First-principles data

Task: estimate the SevenNet-0 (machine-learned potential) result for the (010) surface of Y2BiSbO8 (Cmmm) (3.6 Å film).
Answer: surface energy γ 0.79 J/m^2

Task: estimate the SevenNet-l3i5 (machine-learned potential) result for the (111) face of Cr-Rh compound CrRh3 (#221) (film 6.5 angstroms in thickness).
Answer: surface energy γ 1.86 J/m^2